{"formula": "θ-Al2O3", "case": "arsenic interstitial migration, q=-1", "xc": "r²SCAN", "migration barrier (along [0 1 0]) [eV]": 0.26, "upper bound on the migration barrier (within the (2 0 -1) plane) [eV]": 3.18}
{"formula": "GeO2", "sg": "P3121", "case": "Al migration by the interstitial mechanism, α-quartz, charge +1", "xc": "r²SCAN", "migration barrier (in all three dimensions) [eV]": 2.60}
{"formula": "ScCuBaS3", "sg": "Cmcm", "case": "copper interstitial migration, ion charge: 1, path: the easiest", "xc": "r2SCAN on a learned potential's paths", "migration barrier [eV]": 0.41}
{"formula": "zinc-blende ZnTe", "case": "ruthenium interstitial migration, q=0, unpaired electrons: 2", "xc": "RPA+ on r2SCAN's orbitals", "remark": "The search reached its limit of time before it had tried every likely hop, so a lower path is likelier than usual; this method missed its lab check", "migration barrier (in all three dimensions) [eV]": 0.77}